monoclinic lithium hydrogen selenide (No. 9), neutral native Se interstitial, cell size N_atoms = 72 | HSE | theoretical largest gap near EF 3.510 eV | theoretical HOMO-LUMO gap 3.510 eV
monoclinic ordered ZnS0.25Se0.75 (No. 8), neutral missing Se atom (site 2 of 3), cell size N_atoms = 32 | HISS | theoretical largest gap near EF 3.025 eV | theoretical HOMO-LUMO gap 3.025 eV
tetragonal K2HgSnSe4 (No. 121), neutral missing Se atom, cell size N_atoms = 32 | r²SCAN | theoretical largest gap near EF 1.659 eV | theoretical HOMO-LUMO gap 1.659 eV [expt.: undoped K2HgSnSe4 (tetragonal): band gap = 2.01 eV]
cubic NbIrCuAl (No. 216), substitutional Sn on the Al site, 1 of 8 replaced | HSE | theoretical largest gap near EF 0.462 eV | theoretical HOMO-LUMO gap 0.000 eV
monoclinic ordered InTe0.375Se0.5S0.125 (No. 6), neutral S-on-Te antisite defect (site 1 of 3), cell size N_atoms = 32 | PBEsol0+SOC | theoretical largest gap near EF 1.470 eV | theoretical HOMO-LUMO gap 1.470 eV
monoclinic PZO (No. 14), substitutional F on the O site (next to 3 Zr), 1 of 24 replaced | HSE | theoretical largest gap near EF 3.508 eV | theoretical HOMO-LUMO gap 0.000 eV
Ga3Al5As8 (Pm), neutral Al vacancy (site 3 of 5), 32-atom cell | HSE (remark: doubtful: the moment doesn't fit the electron count, so bands are partly filled on this k-mesh) | theoretical largest gap near EF 1.244 eV | theoretical HOMO-LUMO gap 0.000 eV | net spin magnetisation per cell 1.5 μ_B | largest single-site spin moment (m_max) 0.301 μ_B
monoclinic Sr8Ta4PN11 (No. 5) | HSE12s | theoretical largest gap near EF 3.002 eV | theoretical HOMO-LUMO gap 3.002 eV
monoclinic K2Sn2S5 (No. 15), neutral missing S atom (site 3 of 3), cell size N_atoms = 36 | rSCAN | theoretical largest gap near EF 1.564 eV | theoretical HOMO-LUMO gap 1.564 eV [expt.: undoped K2Sn2S5 (monoclinic, C2/c): band gap = 2.36 eV]
rhombohedral ordered In1.5Al0.5O3 (No. 148), substitutional Zn on the Al site (site 1 of 2), 1 of 4 replaced | HSE (remark: doubtful: the cells may be in different spin or electronic states, so their differences needn't come from the stated change) | theoretical largest gap near EF 2.401 eV | theoretical HOMO-LUMO gap 0.462 eV
Ba2CuSi2O7 (C2/c) | PBEsol+U | theoretical largest gap near EF 2.134 eV | theoretical HOMO-LUMO gap 1.466 eV
rhombohedral AgTaCl6 (No. 148), substitutional Ni on the Ag site, 1 of 4 replaced | HSE | theoretical largest gap near EF 2.822 eV | theoretical HOMO-LUMO gap 0.000 eV | net spin magnetisation per cell 1 μ_B | largest single-site spin moment (m_max) 1.630 μ_B